DFT results

HSE06 on r2SCAN geometries run on amorphous phase of InGaZnO4 (3 K/ps quench), O atom (of a hydroxyl; neighbours Ga at 1.93 Å (which has 4 O), In at 2.25 Å (5 O), Zn at 2.27 Å (4 O); H at 1.018 Å; 1.02 Å from the defect) at interstitial H (charge -1; as a hydroxyl; nearest metals Zn at 2.4 Å, Ga at 2.5 Å, In at 2.6 Å, In at 2.7 Å and Zn at 3.0 Å) (remark: such values missed their lab check; a learned potential made the glass; it may ionize in a larger cell; metals trap two of the electrons, and in HSE06 such forms are almost never as stable as charge +1; includes a lasting rearrangement of the glass) finished: ¹⁷O C_Q = -4.39 MHz, η (EFG) = 0.45